tetragonal AgCd2InSe4 (I-42m, no. 121) by DFT-r2SCAN -> cell parameter a 6.151 Å, cell length c 12.04 Å
TiO2(B) (C2/m), Bi substituting for Ti (5-fold site), 1 in 12 by DFT-HSE06 -> cell parameter a 12.27 Å, length of lattice vector b 3.757 Å, cell length c 6.628 Å, ⟨d⟩ from the doped site to its 5 NNs 2.123 Å, relative change in mean atomic volume 3.637 %
BaIrGe (P213), Ca substituting for Ba, 1 in 8 by DFT-r2SCAN -> cell parameter a 6.702 Å, relative change in mean atomic volume -2.548 %
TiWAl6 (C2/m) by DFT-r2SCAN -> cell parameter a 9.205 Å, length of lattice vector b 3.778 Å, cell length c 7.627 Å
monoclinic CuFeCoGe2 (P2/c, no. 13) by DFT-r2SCAN -> cell parameter a 3.872 Å, length of lattice vector b 6.607 Å, cell length c 4.903 Å
tetragonal Pd5GaP (P4/mmm, no. 123) by DFT-r2SCAN -> cell parameter a 3.899 Å, cell length c 6.795 Å; vs expt.: a = 3.871, c = 6.735 Å (tetragonal)
monoclinic K2ThAu2Te4 (C2/m, no. 12) by DFT-HSE06 -> cell parameter a 17.91 Å, length of lattice vector b 4.587 Å, cell length c 8.414 Å, mass density 6.393 g/cm³, mean nearest-neighbour distance 2.956 Å, conventional unit-cell parameter β 114.1 degrees
trigonal Pt2SbSe3 (P-3, no. 147), In dopant on a Sb site, substituted fraction x = 1/6 by DFT-r2SCAN -> cell parameter a 7.647 Å, cell length c 5.111 Å, ⟨d⟩ from the doped site to its 6 NNs 2.916 Å, relative change in mean atomic volume 0.328 %
tetragonal V2Pt3 (I4/mmm, no. 139) by DFT-r2SCAN -> cell parameter a 2.711 Å, cell length c 19.40 Å
cubic CaF2 (Fm-3m, no. 225), Ta dopant on a Ca site, substituted fraction x = 1/8 by DFT-r2SCAN -> cell parameter a 5.414 Å, ⟨d⟩ from the doped site to its 8 NNs 2.297 Å, relative change in mean atomic volume -1.377 %
Ta2W4Mo (R-3m), Re substituting for W (next to 3 Mo, 4 Ta and 7 W), 1 in 16 by DFT-r2SCAN -> cell parameter a 4.506 Å, cell length c 19.49 Å, ⟨d⟩ from the doped site to its 14 NNs 2.944 Å, relative change in mean atomic volume -0.232 %
rhombohedral Sc8As3SeS4 (R-3m, no. 166), P dopant on an As site, substituted fraction x = 1/6 by DFT-r2SCAN -> cell parameter a 7.554 Å, cell length c 18.45 Å, ⟨d⟩ from the doped site to its 6 NNs 2.610 Å, relative change in mean atomic volume -0.486 %
monoclinic Pb3Se2Te (C2/m, no. 12) by DFT-HSE06 -> cell parameter a 7.716 Å, length of lattice vector b 13.34 Å, cell length c 4.437 Å, mass density 8.068 g/cm³, mean nearest-neighbour distance 3.094 Å, average distance between Se and its 6 nearest neighbours 3.116 Å
C15 NbCr2 (Fd-3m, no. 227), Ag dopant on a Nb site, substituted fraction x = 1/8 by DFT-r2SCAN -> cell parameter a 6.898 Å, ⟨d⟩ from the doped site to its 16 NNs 2.875 Å, relative change in mean atomic volume -0.663 %
In6N2P3Sb (Pm), Si substituting for P (site 2 of 3), 1 in 6 by DFT-r2SCAN -> cell parameter a 5.759 Å, length of lattice vector b 3.941 Å, cell length c 12.31 Å, ⟨d⟩ from the doped site to its 4 NNs 2.549 Å, relative change in mean atomic volume 0.633 %
trigonal Ta5Nb3C2N2 (P3m1, no. 156) by DFT-r2SCAN -> cell parameter a 3.112 Å, cell length c 19.59 Å
tetragonal KNaMg2P2 (P4mm, no. 99) by DFT-r2SCAN -> cell parameter a 4.382 Å, cell length c 7.283 Å
hexagonal Ti2PSb (P6_3/mmc, no. 194), Cd dopant on a Sb site, doped with 25% cadmium by DFT-r2SCAN -> cell parameter a 3.595 Å, cell length c 12.94 Å, ⟨d⟩ from the doped site to its 6 NNs 3.003 Å, relative change in mean atomic volume 0.484 %
tetragonal SrRuSn3 (I4mm, no. 107), Al dopant on a Sn site (6-fold site), substituted fraction x = 1/15 by DFT-r2SCAN -> cell parameter a 4.789 Å, cell length c 11.19 Å, ⟨d⟩ from the doped site to its 2 NNs 2.396 Å, relative change in mean atomic volume -0.885 %
IrAuSn4, (101) film, about 11 Å thick ({111} on the underlying cubic axes) by DFT-PBEsol -> cell parameter a 4.571 Å, length of lattice vector b 7.999 Å, mean nearest-neighbour distance 2.744 Å, distance between the outermost atomic planes 9.460 Å
hexagonal IrAl3 (P6_3/mmc, no. 194), Pt dopant on an Ir site, doped with 5.56% platinum by DFT-r2SCAN -> cell parameter a 4.275 Å, cell length c 7.739 Å, ⟨d⟩ from the doped site to its 11 NNs 2.694 Å, relative change in mean atomic volume 0.139 %
B3 AlSb, Re dopant on an Al site, substituted fraction x = 1/16 by DFT-r2SCAN -> cell parameter a 6.172 Å, ⟨d⟩ from the doped site to its 4 NNs 2.599 Å, relative change in mean atomic volume -0.260 %
tetragonal Pt2PdZn4 (I4/mmm, no. 139) by DFT-r2SCAN -> cell parameter a 6.162 Å, cell length c 5.692 Å
cubic Ti3Sn (Pm-3n, no. 223), Cd dopant on a Sn site, substituted fraction x = 1/8 by DFT-r2SCAN -> cell parameter a 5.224 Å, ⟨d⟩ from the doped site to its 12 NNs 2.922 Å, relative change in mean atomic volume -0.173 %